r²SCAN gives Hf on Al's site next to Y on Al's site in wurtzite AlN in P63mc (in its lowest form at each charge) (remark: its two charges lie on unlike sites or axes; not checked against measurements) a transition level above valence band (0/-1) of 4.55 eV, a pressure coefficient of the transition level's height above the valence band (0/-1) of 3 meV/GPa and a pressure coefficient of the transition level's depth below the conduction band (0/-1) of 39 meV/GPa.

r²SCAN gives an O atom (bonded to 2 Ga and 1 Zn at 1.84 to 1.98 Å) in Ga-Zn-O in the amorphous phase (Ga:Zn at. ratio 1:2) (defect-free, melt-quenched sample 7) (remark: such values missed their lab check; a learned potential made the glass) a quadrupole coupling C_Q of ¹⁷O of 4.68 MHz and a field-gradient asymmetry η of 0.42.